Computed values

| formula | case | functional | remark | complement of the specularity parameter, 1 - p (0 for specular scattering) | excess resistivity × film thickness per surface, thick-film limit [μΩ cm nm] | defect cross-section for diffuse scattering [Å²] | Δ(ρt) relative to the clean surface, per defect per nm² [μΩ cm nm] |
|---|---|---|---|---|---|---|---|
| fcc rhodium (100) surface with one adsorbed aluminum atom per cell | A = 116 Å² per surface cell | LAK + Boltzmann transport | the same calculation in r2SCAN missed its lab check | 0.508 | 3.35 | 7.9 | 0.52 |
| C adatom on Si-terminated NiSi2(111) (fluorite structure), one per surface cell | cleaved so that the top layer lies 0.78 Å above the next layer, (Ni), surface cell of 151 Å² | r2SCAN + Boltzmann transport | this method missed its lab check on pure metals | 0.595 | 18.03 | 15.0 | 4.54 |